Si substituting for As (site 1 of 2) in Al3PAsSb [P3m1] (1 in 8) was studied in r²SCAN, where its ΔE_sub equals 1.90 eV.

Se substituting for S in KN2O2SF5 [P21/m] (1 in 4) was studied in r2SCAN+rVV10 (remark: doubtful: it includes the strain energy of another functional's geometry), where its ΔE_sub equals 0.80 eV.

Within BEEF-vdW, the Al_Cu defect in orthorhombic Ba2CuO3 [Immm, No. 71] (sublattice concentration 1/5) (remark: doubtful: it includes the strain energy of another functional's geometry) is found to have a ΔE_sub of -3.89 eV.

Within GGA-PBEsol, the Pb_Ni defect in monoclinic nickel tungstate (NiWO4) [P2/c, No. 13] (sublattice concentration 1/4) (remark: not the ground state) is found to have a ΔE_sub of 0.33 eV.

Within HSE, the Pb_Sn defect in rhombohedral Rh3SnSr2 [R-3m, No. 166] (sublattice concentration 1/4) is found to have a ΔE_sub of 0.85 eV.

Within HSE, the Ge_Be defect in β-beryllium oxide (sublattice concentration 1/16) (remark: doubtful: it includes the strain energy of another functional's geometry) is found to have a ΔE_sub of 7.55 eV.

Ni substituting for Ti in TiAl2 [I41/amd] (1 in 8) was studied in OFR2 (remark: doubtful: it includes the strain energy of another functional's geometry), where its ΔE_sub equals 0.96 eV.

Within DFT-LDA, the N_O defect (4-fold site) in tetragonal O4Ti3 [I4/mmm, No. 139] (sublattice concentration 1/20) (remark: doubtful: it includes the strain energy of another functional's geometry) is found to have a ΔE_sub of 2.15 eV.

Within PET-OMat-S (machine-learned potential), the Sb_Sn defect in monoclinic AgAu7In2Sn2 [C2/m, No. 12] (sublattice concentration 1/4) is found to have a ΔE_sub of 0.25 eV.

Within r²SCAN, Cd substituting for In (site 2 of 2) in Zr3In [P63/mmc] (1 in 8) is found to have a ΔE_sub of 0.84 eV.

Within MACE-MPA-0 (machine-learned potential), the Mo_Hf defect (next to 3 C and 3 N) in trigonal C2Hf2NZr [P3m1, No. 156] (sublattice concentration 1/8) is found to have a ΔE_sub of 2.63 eV.

Within MS-PBEl, the Ag_Bi defect in tetragonal Bi2Ga2Sn [I4/mmm, No. 139] (sublattice concentration 1/10) (remark: doubtful: it includes the strain energy of another functional's geometry) is found to have a ΔE_sub of 0.21 eV.

Within r²SCAN, S substituting for N (site 4 of 4) in YSc6N7 [Immm] (1 in 14) is found to have a ΔE_sub of 0.70 eV.

The Li_Cd defect in rhombohedral AsCdSbSn [R3m, No. 160] (sublattice concentration 1/7) was studied in HSE, where its ΔE_sub equals 0.18 eV.

Pt substituting for Ge in chalcopyrite ZnGeP2 [I-42d] (1 in 8) was studied in r²SCAN, where its ΔE_sub equals 0.90 eV.

Within vdW-DF-cx, the Al_Pb defect (site 1 of 2) in rhombohedral HfO6Pb2Sn [R3, No. 146] (sublattice concentration 1/6) (remark: doubtful: it includes the strain energy of another functional's geometry) is found to have a ΔE_sub of -1.53 eV.

Cd substituting for Ir in L10 VIr [P4/mmm] (1 in 16) was studied in GGA-PBEsol, where its ΔE_sub equals 1.69 eV.

The Te_As defect (6-fold site) in monoclinic tungsten diarsenide (WAs2) [C2/m, No. 12] (sublattice concentration 1/24) was studied in PET-OMAD-S (machine-learned potential), where its ΔE_sub equals 1.39 eV.

The Ga_Mg defect in wurtzite-stannite Cu2MgS4Si (sublattice concentration 1/4) was studied in GGA-PBEsol, where its ΔE_sub equals 2.57 eV.

Within GGA-PBEsol, the Pb_Si defect (site 5 of 6) in trigonal GeSi3Sn2 [P3m1, No. 156] (sublattice concentration 1/18) is found to have a ΔE_sub of 0.90 eV.

Within HSE06+D3(BJ), the Br_Se defect (site 2 of 2) in trigonal ordered WS0.5SeTe0.5 [P3m1, No. 156] (sublattice concentration 1/8) (remark: doubtful: it includes the strain energy of another functional's geometry) is found to have a ΔE_sub of 1.83 eV.

Within MACE-MPA-0 (machine-learned potential), Mn substituting for Ni in Sc3Ni2Ga [P4/mmm] (1 in 8) is found to have a ΔE_sub of 1.07 eV.

The O_N defect in monoclinic Al2As2InN [Cm, No. 8] (sublattice concentration 1/6) was studied in r²SCAN, where its ΔE_sub equals -2.78 eV.

Be substituting for Al (site 2 of 2) in D022 NbAl3 [I4/mmm] (1 in 27) was studied in r2SCAN+rVV10, where its ΔE_sub equals 0.86 eV.